Simulation summary

We ran r²SCAN+rVV10 with HSE06 band edges on a Mn atom occupying a Pt lattice site in 1T-PtS2 (under the most favorable growth conditions for the defect) and found that its formation energy with Fermi level at valence band top (charge 0) is 0.39 eV and its formation energy with Fermi level at valence band top (charge -1) is 1.29 eV. We ran r²SCAN with HSE06 band edges on a Mn atom occupying a Mg lattice site in SrMgP3O2N5 (P2_1/c, No. 14) (under the most favorable growth conditions for the defect) and found that its formation energy with Fermi level at valence band top (charge +2) is -0.72 eV, its formation energy with Fermi level at valence band top (charge +1) is -0.57 eV and its formation energy with Fermi level at valence band top (charge 0) is 0.94 eV. When an Al atom occupying a Ge lattice site in CaGe(BO3)2 (R-3, No. 148) (under the most favorable growth conditions for the defect) is calculated with r²SCAN with HSE06 band edges (remark: further charges may be stable), the formation energy with Fermi level at valence band top (charge 0) is 1.59 eV and the formation energy with Fermi level at valence band top (charge -1) is 3.30 eV. When a Mn atom occupying an Al lattice site in defect chalcopyrite HgAl2Se4 (I-4, No. 82) (2c site (0, 0.5, 0.25), most favorable growth conditions for this defect) is calculated with r²SCAN with HSE06 band edges (remark: further charges may be stable), the formation energy with Fermi level at valence band top (charge +3) is 0.68 eV, the formation energy with Fermi level at valence band top (charge +2) is 0.12 eV, the formation energy with Fermi level at valence band top (charge +1) is 0.38 eV and the formation energy with Fermi level at valence band top (charge 0) is 0.94 eV. When a Si antisite on the Mg site in Mg2SiO4 (Cmc2_1, No. 36) (Wyck. 4a, frac. coords. 0 0.36 0.17, most defect-favoring growth limit) is calculated with r²SCAN with HSE06 band edges (remark: further charges may be stable), the formation energy with Fermi level at valence band top (charge +2) is -6.30 eV, the formation energy with Fermi level at valence band top (charge +1) is -0.41 eV and the formation energy with Fermi level at valence band top (charge 0) is 4.51 eV. We ran r²SCAN with HSE06 band edges on a Ti atom occupying a Nb lattice site in KNaLaNbO5 (P4/nmm, No. 129) (under the most favorable growth conditions for the defect) (remark: further charges may be stable) and found that its formation energy with Fermi level at valence band top (charge +1) is -0.06 eV, its formation energy with Fermi level at valence band top (charge 0) is 0.93 eV and its formation energy with Fermi level at valence band top (charge -1) is 2.24 eV. We ran r²SCAN with HSE06 band edges on a La atom occupying a Ca lattice site in CaGeO3 wollastonite (P-1, No. 2) (Wyckoff position 2i (0.26, 0.43, 0.71), at the chemical potential limit that most favours the defect) and found that its formation energy with Fermi level at valence band top (charge 0) is 1.32 eV. When a La atom occupying a Ba lattice site in Ba2HfTiO6 (P4mm, No. 99) (under the most favorable growth conditions for the defect) is calculated with r²SCAN with HSE06 band edges (remark: further charges may be stable), the formation energy with Fermi level at valence band top (charge +1) is -2.87 eV. When W vacancy in Ca2MgWO6 (P21/c) (in the growth that favours it most) is calculated with r²SCAN with HSE06 band edges, the formation energy with Fermi level at valence band top (charge +4) is 1.55 eV, the formation energy with Fermi level at valence band top (charge +3) is 2.35 eV, the formation energy with Fermi level at valence band top (charge +2) is 3.61 eV, the formation energy with Fermi level at valence band top (charge +1) is 6.01 eV, the formation energy with Fermi level at valence band top (charge 0) is 8.10 eV and the formation energy with Fermi level at valence band top (charge -1) is 10.57 eV. When a N atom occupying an O lattice site in Zr3GeO8 (I-42m, No. 121) (Wyckoff position 8i (0.21, 0.21, 0.41), at the chemical potential limit that most favours the defect) is calculated with r²SCAN with HSE06 band edges (remark: further charges may be stable), the formation energy with Fermi level at valence band top (charge +2) is -0.27 eV. When a N atom occupying an O lattice site in YZnAsO (P4/nmm, No. 129) (under the most favorable growth conditions for the defect) is calculated with r²SCAN with HSE06 band edges, the formation energy with Fermi level at valence band top (charge 0) is 1.30 eV. We ran r²SCAN with HSE06 band edges on La on Ba's site in BaTiO3 (Amm2) (in the growth that favours it most) (remark: further charges may be stable; By its imaginary polar vibration the perfect crystal would distort at 0 K, and these numbers are for the undistorted form) and found that its formation energy with Fermi level at valence band top (charge +1) is -3.29 eV.